Simulation summary

GGA-PBEsol run on OH-terminated α-cristobalite SiO2(101) with 4.9 single Si-OH groups per nm², band of the Si-O stretch of OH bonded to Si (mixed with the bend of OH bonded to Si; motion of the slab's own bonds; 10 modes per cell) at the reacting site before the step O-H* + MoOCl4 → O-MoOCl3* + HCl, 1.6 nm² cell (remark: such values missed their lab check in r2SCAN+rVV10) finished: ω_harm (intensity-weighted mean) = 913 1/cm
rev-vdW-DF2 run on hydroxylated m-HfO2(-111) (2.3 terminal OH and 2.3 μ-OH per nm²), band of the bend of OH bonded to two Hf (mixed with the symmetric Hf-O stretch of OH bonded to two Hf; antisymmetric Hf-O stretch of O bonded to four Hf; the 7th highest in wavenumber of 7 such; one mode per cell) at the reacting site before the step O-H* + O-Hf(OH)3* → (O)2Hf(OH)2* + H2O (earlier: HfCl4 binds at O-H and loses Cl as HCl, then H2O replaces the grafted group's Cl with OH, releasing HCl (three times)), 1.3 nm² cell (remark: such values missed their lab check in r2SCAN+rVV10; less sure, as it couples to atoms that were held) finished: harm. freq. = 402 1/cm
rev-vdW-DF2 run on Si(100)-2×1 saturated with one NH2 and one H per dimer (NH2 groups aligned on one side of the row), band of the skeletal bend at N bonded to two C and Hf (mixed with the skeletal bend at Hf bonded to five N; 3 modes per cell) at the reacting site after the step N-H* + Hf(NEtMe)4 → N-Hf(NEtMe)3* + HNEtMe, 1.2 nm² cell (remark: the product may have lower forms) finished: ω_harm (intensity-weighted mean) = 416 1/cm
r2SCAN+rVV10 run on β-Si3N4(0001) with NH2 and NH coverages of 6.0 and 6.0 nm⁻², band of the free N-H stretch of hydrogen-bonded NH2 bonded to Hf and Si (one mode per cell) at the reacting site after the step N-HfCl2(NH2)* + NH3 → N-HfCl(NH2)2* + HCl (earlier: HfCl4 binds at N-H and loses Cl as HCl, then NH3 replaces the grafted group's Cl with NH2, releasing HCl), 1.5 nm² cell (remark: such values missed their lab check in r2SCAN+rVV10; the product may have lower forms) finished: harm. freq. = 3461 1/cm, harmonic wavenumber after deuteration (H → D) = 2531 1/cm